DFT results

GGA-PBEsol run on AuAg2Bi2 (space group Cmce), at 0.5 GPa finished: volume = 22.4 Å^3/atom
GGA-PBEsol run on Al₂AsSb (space group P3m1) finished: vt (polycrystal) = 2.826 km s⁻¹, θD from elastic constants = 316.2 K
SevenNet-0+D3(BJ) (machine-learned potential) run on InN₈ScY₆ (space group R3̄m) finished: compression modulus = 159 GPa
DFT-LDA run on SSeTeZn₃ (space group P3m1), under biaxial strain of -0.75% in the (0001) plane (remark: doubtful: the gap is so narrow that the bands may be crossed or inverted) finished: calculated minimum vertical band gap = 0.136 eV
GGA-PBEsol run on AlCu₂InO₄ (space group C2/m), (010) in-plane biaxial strain of +1%, no out-of-plane cell relaxation finished: elastic strain energy = 2.868 meV per atom, mean in-plane stress (negative in compression) = 4.167 GPa
PET-MAD-S 1.6 (machine-learned potential) run on CHf₃N₅Zr₃ (space group Cm), +3% strain along the [100] axis, no transverse cell relaxation finished: elastic strain energy = 15.43 meV per atom, axial stress under uniaxial loading (tensile positive) = 13.46 GPa
SevenNet-0 (machine-learned potential) run on GdLaO₆V₂ (space group P4/mmm), at 4 GPa (remark: not the ground state) finished: volume = 11.9 Å^3/atom
MACE-MPA-0 (machine-learned potential) run on CuNi₂Rh (space group Cmmm) finished: E_f = 0.04 eV per atom
GGA-PBE run on GeNi₃Pd₃Si₂ (space group P6̄), under biaxial strain of +1% in the (0001) plane finished: a = 6.284 Å, c-axis length = 3.474 Å, D_calc = 8.725 g/cc, mean nearest-neighbour (NN) spacing = 2.407 Å, shortest bond length from Si to its first coordination sphere = 2.347 Å, longest Si–X distance (X = first-shell neighbor) = 2.522 Å
RPBE run on WCrO4 (space group Cmmm), +1% uniaxial strain along [001] finished: DOS near EF (about ±0.4 eV) = 0.192 states/eV per atom, highest spin moment of any atom = 2.660 μ_B
revTPSS run on MgO₂ (space group P4₂/mnm) finished: DOS near EF (about ±0.2 eV) = 1.562 states/eV per atom
r²SCAN run on hcp Re finished: a = 2.757 Å, c-axis length = 4.469 Å, D_calc = 21.03 g/cc, mean nearest-neighbour (NN) spacing = 2.743 Å [experiment: a = 2.761, c = 4.458 Å (hcp, X-ray diffraction), density = 21 g/cm³ (hexagonal, 293.15 K)]